We ran PW91 on HfSnO4 in Cmmm and found that its ΔH_f is -2.59 eV per atom.
We ran MACE-MPA-0 (machine-learned potential) on AgCu2Sb in P3m1 (+1.5% uniaxial strain along [11-20]) and found that its average volume per atom is 17.6 Å³ per atom.